First-principles data

We ran HSE06 on BaAl4O7 (P-31c) and found that its calculated band gap E$_g$ is 6.44 eV.
We ran r2SCAN+D4 on cuprous iodide (P4/nmm) and found that its closest approach in energy of the top valence band to the next lower band around the VBM is 0.00 eV, its smallest principal effective mass of holes is 0.67 m_e, its highest hole effective mass in any crystal direction is 1.35 m_e, its separation ΔE between the top valence band and the next lower band at the hole band edge is 0.00 eV and its avg. intralayer electron eff. mass is 0.24 m_e. When CuI (F-43m) is measured, the hole mass is 1.4 m_e (from emission band temperature shift, exciton-electron collision emission).
When CaRh2PtB2 (Cmmm) is calculated with r2SCAN, the atomic volume is 13.3 Å^3/atom.
We ran r2SCAN+rVV10 on Re4Al11 (P-1) and found that its magnetic moment is 0.00 Bohr magnetons per atom.
We ran crystal optics for second-harmonic generation (r2SCAN+rVV10's bands, shifted to HSE06's gap) on GaNH$_3$F$_3$ (Aem2) and found that its birefringence at 1064 nm is 0.007.
We ran r2SCAN+rVV10 on Ge$_3$Te$_2$I$_2$ (R$\bar{3}$m) and found that its atomic volume is 30.1 Å^3/atom.
We ran r2SCAN+rVV10 on NiMg$_2$BaH$_8$ (R$\bar{3}$m) and found that its atomic volume is 10.1 Å^3/atom.
We ran G₀W₀@r2SCAN (with r2SCAN's spin-orbit coupling added) on La$_2$LiSbO$_6$ (P2$_1$/c) and found that its calculated G0W0+SOC direct band gap is 7.22 eV and its calculated minimum direct gap minus fundamental gap from G0W0 with spin-orbit coupling is 0.27 eV.
We ran r2SCAN+rVV10 on Sn$_4$CaLi$_4$Te$_7$ (P$\bar{3}$m1) and found that its atomic volume is 28.7 Å^3/atom.
When ThBaTe$_4$ (P2$_1$) (gap: G0W0, wavelength: 1064, thickness: 500) is calculated with r2SCAN+rVV10 with independent particles and G0W0's gap, the ion-clamped dielectric constant within the independent-particle approximation (IPA) is 20.22.
When Bi$_2$O$_6$C$_4$ (P$\bar{1}$) is calculated with r2SCAN+rVV10, the calculated band gap E$_g$ is 2.27 eV.
When Zn(NH$_3$)CN$_2$ (P2$_1$2$_1$2$_1$) is calculated with r2SCAN+rVV10, the ΔE$_f$ is -0.27 eV per atom.
We ran r2SCAN on Sn$_6$NiLu$_2$ (Cmmm) and found that its magnetic moment is 0.00 Bohr magnetons per atom.
When Ni$_2$TlTe$_2$ (I4/mmm) is calculated with r2SCAN+rVV10, from the Fermi surface, the average plasma frequency is 3.72 eV.
We ran r2SCAN on ZnRu$_2$Te (Fm$\bar{3}$m) and found that its atomic volume is 15.0 Å^3/atom.
When Nb$_3$Hf$_2$ (I4/mmm) is calculated with r2SCAN, the flat-surface solar absorptance is 32 %, the LSPR quality factor −ε′/ε″ (λ = 633 nm) is 0.81, the reflectivity R(λ = 633 nm) is 63 % and the light transmittance τ$_v$ for a 10-nm-thick layer is 38 %.